Simulation summary

At the LDA level, Sn in Cmcm (-3% biaxial strain in the (001) plane) shows an average DOS within approximately ±0.4 eV of the Fermi level of 0.117 states/eV per atom.